DFT results

Task: estimate the r²SCAN result for a dilute Pt solute in Hf5Si4 (P41212).
Answer: enthalpy of solution of Pt -0.62 eV, solution enthalpy ΔH_sol of Pt at the solid solubility limit 1.15 eV and change in supercell volume due to one Pt atom 5.6 Å³